## Be2SnSiAs4 (I-4)
r2SCAN meta-GGA results
shear modulus: 53 GPa
Young's modulus: 129 GPa

## chalcopyrite CdGeP₂
HSE06 hybrid DFT results
net moment: 0.00 μB/atom

## Ti3Co4Cu (R-3m)
revTPSS results
remark: the magnetic order is undecided
net moment: 0.00 μB/atom

## eulytine-type Bi₄Ge₃O₁₂
HSE06, with r²SCAN's spin-orbit correction results
calculated band gap in the photodiode: 4.49 eV